Simulation summary

Crystal  System  Theory  Remark  out-of-plane polar cation–anion displacement in cation layer 1 [angstrom]  out-of-plane polar cation–anion displacement in cation layer 2 [angstrom]  out-of-plane polar cation–anion displacement in cation layer 3 [angstrom]  out-of-plane polar cation–anion displacement in cation layer 4 [angstrom]  out-of-plane polar cation–anion displacement in cation layer 5 [angstrom]  out-of-plane polar cation–anion displacement in cation layer 6 [angstrom]
a shorted capacitor of polar (Pca21) Hf0.5Zr0.5O2 (111) between Ru(0001) electrodes  6 cation planes thick, ordered alloy, hcp Ru strained to fit the film, abrupt single-domain model, polarization counted from cubic fluorite, with Ge in place of all the outermost cations at its top interface, polarized toward the top interface, planes counted from the interface that the polarization points away from  r²SCAN+rVV10  not checked against measurements; the film became distorted at an interface  0.17  0.19  0.19  0.19  0.19  0.12